gas-phase ion-pair formation e⁻ + SiH(vinyl) → Si(vinyl)⁺ + H⁻ + e⁻ by r2SCAN-D4//ωB97X-D3(BJ) (remark: not checked against measurements) -> thermochemical threshold at 0 K 9.30 eV